Simulation summary

| Crystal | Symmetry | Method | Result |
|---|---|---|---|
| GeNi3Si3Ti | Pm | MACE-MPA-0 (machine-learned potential) | shear modulus (Hill average) 48.73 GPa; Young's modulus (Hill average) 131.1 GPa; Poisson's ratio (Hill average) 0.345; longitudinal speed of sound in a polycrystal 5.898 km/s; transverse speed of sound in a polycrystal 2.869 km/s; elastic Debye temperature 404.5 K |
| KLaO6Zr2 | P4/mmm | DFT-PBE | shear modulus (Hill average) 82.76 GPa; Young's modulus (Hill average) 210.8 GPa; elastic constant C11 285.2 GPa; elastic constant C12 68.00 GPa; elastic constant C13 93.81 GPa |